Compound  Space group  Theory  Result
AgBaP  P213  r2SCAN+rVV10  main component V_zz of the EFG tensor at Ba 3.59 ×10²¹ V/m²; Ba-site field-gradient asymmetry parameter 0.00; magnitude of the Ba quadrupole coupling constant 20.5 MHz; highest Ba NQR frequency 10.2 MHz; main component V_zz of the EFG tensor at Ag 23.1 ×10²¹ V/m²; Ag-site field-gradient asymmetry parameter 0.00
Sr6Te3Se2S  C2/m  r2SCAN+rVV10  compression modulus 42 GPa
LaSrKBr6  P-31c  r2SCAN+rVV10  magnitude of the Sr quadrupole coupling constant 9.39 MHz; highest Sr NQR frequency 1.56 MHz; main component V_zz of the EFG tensor at La 1.88 ×10²¹ V/m²; La-site field-gradient asymmetry parameter 0.00; magnitude of the La quadrupole coupling constant 9.37 MHz; highest La NQR frequency 2.01 MHz
AlGaPt2Sr2  Ibam  r2SCAN  ε_1 at 633 nm -1.6; ε″(633 nm) 10